Calculated properties

Compound  Space group  Case  Functional  Remark  Result
gas-phase ligand exchange between RuOF4 and SiH2Cl2 to form RuOClF3 and SiH2ClF  -  -  ωB97M-V//ωB97X-D3(BJ)  not checked against measurements  enthalpy change of the reaction at 298 K -81.2 kJ mol⁻¹; ΔG of reaction at 100 °C and 1 bar -87.0 kJ mol⁻¹; ΔG of reaction at 200 °C and 1 bar -88.5 kJ mol⁻¹; ΔG of reaction at 300 °C and 1 bar -90.0 kJ mol⁻¹; ΔG of reaction at 400 °C and 1 bar -91.5 kJ mol⁻¹
tantalum carbide (TaC)  Fm-3m  suspended (111)-oriented film, 1.16 nm in thickness,, 9 atomic planes, top and bottom surfaces terminated by tantalum  r2SCAN  not checked against measurements  formation energy per atom relative to the bulk compound at 0 K (chemical potential of excess atoms taken from tantalum metal) 0.245 eV/atom; nominal-area surface energy γ (0 K, excess atoms at the chemical potential of bulk Ta metal) 2.04 J/m^2
quartz (silica)  P3221  Mg–vacancy complex (Mg_Si–V_O), net magnetization 1 μB (q = -1), 0 μB (q = -2), metastable geometry for q = -2  DD-r2SCAN  such barriers missed their lab check, and real ones can be far lower  E_b,n (classical, CC diagram, q = -1 before capture) 0.23 eV; Marcus barrier for electron capture in charge state -1 0.27 eV
a free-standing (010) film of 6 cation layers cut from antipolar orthorhombic (Pbca) HfO2  -  indexed on a 10.0 × 5.2 × 5.0 Å cell, with 2 × (O replaced by NH) on each face per 50 Å² cell  r2SCAN on r2SCAN+rVV10 geometries  not checked against measurements  surface energy per unit area (mean of both faces, relative to the crystal and free NH3 and H2O at 0 K) 2.53 J/m^2; relative energy ΔE with the bulk m-phase (P21/c) and isolated NH3 and H2O at 0 K as reference states 706.3 meV per cation; parent-crystal ΔE vs. bulk monoclinic (P21/c) 44.1 meV per cation
bond-breaking step HCOOH* → CHOH* + O* on fluorine-precovered ruthenium (0001), 11.8 F nm⁻²  -  surface cell area 1.02 nm²  r2SCAN+rVV10//rev-vdW-DF2  not checked against measurements  surface reaction energy ΔE, each adsorbate in its own cell 1.00 eV
titanium disilicide (TiSi2)  Cmcm  Re replacing Si, lowest-energy inequivalent site  optB86b-vdW on r2SCAN geometries  not checked against measurements  heat of solution of rhenium (references: bulk Re and bulk Si) 1.34 eV
rutile tin dioxide  P42/mnm  Ni replacing Sn, charge -2, spin 1, about D2h symmetry, nucleus: Sn with 6 O at 2.01 to 2.09 Å, 3.68 Å from the atom with the most spin, mean of 4 alike  r2SCAN on HSE06 geometries  -  site spin magnetisation (Voronoi-cell integration) 0.003 electrons
amorphous Ga-Zn oxide (Ga:Zn = 1:2)  -  O atom (neighbours Zn at 1.80 Å (which has 3 O), Ga at 1.89 Å (4 O), Zn at 1.99 Å (5 O), Zn at 2.16 Å (4 O); 3.59 Å from the defect) at an O vacancy (charge +2; the missing O was bonded to 1 Ga and 3 Zn; nearest metals Zn at 2.5 Å, Zn at 2.7 Å, Zn at 2.8 Å, Zn at 2.9 Å and Ga at 3.0 Å)  r2SCAN  such values missed their lab check; a learned potential made the glass; includes a lasting rearrangement of the glass  C_Q(¹⁷O) 2.98 MHz; electric-field-gradient (EFG) asymmetry η 0.65